DFT results

DFT (PBEsol) gives the (100) surface of Fe5Ni2 [C2/m] (8.2 Å film) a workfunction of 4.73 eV.

r2SCAN+rVV10 gives CaAg(001) [#63] (d_slab = 7.0 Å) a workfunction of 3.34 eV.

DFT (PBEsol) predicts that the (100) surface of TaNbSe8 [P422] (17.7 Å film) has a workfunction of 5.32 eV.

DFT (PBE) gives a film, in (001) orientation, of Ru (thickness: approx. 10 Å) a workfunction of 4.83 eV.

DFT (PBEsol) predicts that PdIn2(010) [#139] (d_slab = 5.5 Å) has a workfunction of 4.28 eV.

DFT (PBE) gives the (100) surface of HfZrN [Pmn21] (6.6 Å film) a workfunction of 3.14 eV.

WC predicts that the (001) surface of Mo [Im-3m] (4.7 Å film) has a workfunction of 4.10 eV. In experiments on it, the work function is 4.4 eV (single crystal, (001) face).

DFT (r2SCAN) predicts that a (001) slab of rammelsbergite (NiAs2) [#58] (d_slab = 7.1 Å) has a workfunction of 5.00 eV.

DFT (PBE) predicts that the (100) surface of TaMo [Cmmm] (8.0 Å film) has a workfunction of 3.85 eV.

DFT (PBEsol) gives ordered In0.5Ga0.5N(11-20) [#166] (d_slab = 9.4 Å) a workfunction of 4.68 eV.

vdW-DF2 predicts that a free-standing 2D crystal of B2CTe [#156] (5 monolayers) (remark: doubtful) has a workfunction of 2.74 eV.

DFT (PBEsol) gives Zr2Ti2CrN5(010) [#71] (d_slab = 4.4 Å) a workfunction of 2.86 eV.

DFT (PBEsol) gives the neutral point defect Vac_Sn in a sheet of SnO (calculated in a cell of 36 atoms) a workfunction of 5.25 eV.

DFT (PBE) gives Ru2Rh(001) [#15] (d_slab = 10.6 Å) a workfunction of 5.23 eV.

DFT (PBEsol) predicts that LaRu2P2(101) [#139] (d_slab = 3.8 Å) has a workfunction of 4.48 eV.

DFT (PBEsol) gives WN(10-10) [#194] (d_slab = 7.3 Å) a workfunction of 4.91 eV. Experimentally, WN (phase not stated) has a work function of 5 eV.